Computed values

Crystal	Space group	System	Theory	Remark	Result
Ba<sub>3</sub>BiO<sub>9</sub>Sc<sub>2</sub>	P-3m1	-	r2SCAN	-	density of states within about 0.4 eV of the Fermi energy 0.593 states/eV per atom
ScHfP2	I41/amd	-	HSE06	-	density of states within about 0.4 eV of the Fermi energy 0.267 states/eV per atom
Ta3WO6	R3	Mo substituting for Ta (site 3 of 3), 1 in 12	r2SCAN	doubtful: the cells may differ in a second way, such as a distortion that only some of them made, so their differences needn't come from the stated change	density of states within about 0.4 eV of the Fermi energy 0.305 states/eV per atom
CuFeGe<sub>4</sub>	Fmmm	Mo dopant on a Fe site, on 1 of 4 sublattice sites	MS-PBEl	-	density of states within about 0.4 eV of the Fermi energy 0.442 states/eV per atom
FeNb<sub>2</sub>	I4/mmm	neutral Nb monovacancy, 27-atom supercell	HSE06	-	density of states within about 0.4 eV of the Fermi energy 0.622 states/eV per atom; spin polarization ratio near the Fermi energy -3.59 %; M<sub>tot</sub> per cell 10.05 Bohr magnetons; highest spin magnetic moment among all atomic sites 2.698 Bohr magnetons
As<sub>4</sub>Au<sub>3</sub>Ba<sub>2</sub>Cu	C222	Cd dopant on an Au site (5-fold site), on 1 of 9 sublattice sites	r2SCAN	-	density of states within about 0.4 eV of the Fermi energy 0.344 states/eV per atom
NbTa<sub>2</sub>W<sub>5</sub>	P-4m2	Sc dopant on a Nb site, on 1 of 4 sublattice sites	r2SCAN	-	density of states within about 0.4 eV of the Fermi energy 0.618 states/eV per atom
Ag<sub>4</sub>BiSn	F-43m	neutral H at an interstitial site, 24-atom supercell	LDA	-	density of states within about 0.4 eV of the Fermi energy 0.318 states/eV per atom
AuInNi<sub>4</sub>	F-43m	Zn dopant on an Au site, on 1 of 4 sublattice sites	r2SCAN-L	not the ground state; doubtful	density of states within about 0.4 eV of the Fermi energy 1.071 states/eV per atom
Mo<sub>3</sub>Se<sub>8</sub>Ti	Pmm2	-	rMS-RPBEl	-	density of states within about 0.4 eV of the Fermi energy 0.343 states/eV per atom
ordered Cu<sub>3</sub>In<sub>0.5</sub>Ga<sub>0.5</sub>	P-6m2	neutral Ga-on-Cu antisite (site 2 of 2), 24-atom supercell	r2SCAN	-	density of states within about 0.4 eV of the Fermi energy 0.288 states/eV per atom
CoFe<sub>6</sub>Ni<sub>4</sub>Pt	Cm	neutral Ni-on-Fe antisite (site 2 of 6), 36-atom supercell	HSE06	doubtful: the cells may be in different spin or electronic states, so their differences needn't come from the stated change	density of states within about 0.4 eV of the Fermi energy 0.324 states/eV per atom; spin polarization ratio near the Fermi energy -32.59 %; M<sub>tot</sub> per cell 69.38 Bohr magnetons; highest spin magnetic moment among all atomic sites 3.407 Bohr magnetons
Ta2NbV2N5	P3m1	neutral Nb-on-Ta antisite (site 2 of 2), 40-atom cell	LDA	-	density of states within about 0.4 eV of the Fermi energy 0.177 states/eV per atom
CuMgS<sub>4</sub>Sn	Imma	-	LDA	-	density of states within about 0.4 eV of the Fermi energy 0.660 states/eV per atom
CoGa4Al	I4/mcm	-	LDA	-	density of states within about 0.4 eV of the Fermi energy 0.390 states/eV per atom
Hf<sub>3</sub>N<sub>5</sub>TiV	R3m	neutral Hf monovacancy (site 2 of 3), 40-atom supercell	r2SCAN+D3(BJ)	-	density of states within about 0.4 eV of the Fermi energy 0.391 states/eV per atom; spin polarization ratio near the Fermi energy 27.18 %; M<sub>tot</sub> per cell 7.17 Bohr magnetons; highest spin magnetic moment among all atomic sites 1.639 Bohr magnetons
Al<sub>3</sub>Ca<sub>2</sub>Si<sub>4</sub>	P2<sub>1</sub>	neutral Si self-interstitial, 36-atom supercell	HSE06	-	density of states within about 0.4 eV of the Fermi energy 0.317 states/eV per atom
AuBaMg<sub>2</sub>Si	I4mm	Cd dopant on an Au site, on 1 of 5 sublattice sites	HSE06	-	density of states within about 0.4 eV of the Fermi energy 0.347 states/eV per atom
rock-salt titanium(III) nitride	Fm-3m	-	AM05	-	density of states within about 0.4 eV of the Fermi energy 0.401 states/eV per atom
G-phase Al<sub>12</sub>Mn	-	Au dopant on an Al site, doped with 8.33% gold	PBEsol	-	density of states within about 0.4 eV of the Fermi energy 0.437 states/eV per atom
HfMgPdPt	F-43m	-	revTPSS	-	density of states within about 0.4 eV of the Fermi energy 0.542 states/eV per atom
AlMgPt<sub>2</sub>	I4/mmm	-	r2SCAN+SOC	-	density of states within about 0.4 eV of the Fermi energy 0.274 states/eV per atom
Ag<sub>3</sub>S<sub>8</sub>Ti<sub>3</sub>	R-3m	-	GAM	-	density of states within about 0.4 eV of the Fermi energy 0.351 states/eV per atom
NbRh	Pmma	Cd dopant on a Rh site (site 2 of 2), doped with 16.7% cadmium	r2SCAN+SOC	-	density of states within about 0.4 eV of the Fermi energy 0.758 states/eV per atom